DFT results

Si2N2O (Cmc21), vacancy of O next to a vacancy of Si, charge -3, spin 1/2, about C1 symmetry, nucleus: O with 2 Si at 1.63 Å, 3.75 Å from the atom with the most spin by HSE06 → ¹⁷O HFC principal value Aii (lowest in magnitude) -4.05 MHz, oxygen-17 hyperfine interaction tensor eigenvalue with the middle absolute value -4.16 MHz, ¹⁷O HFC principal value Aii (greatest in magnitude) -5.13 MHz, core spin-polarisation contribution to A_iso(¹⁷O) 0.12 MHz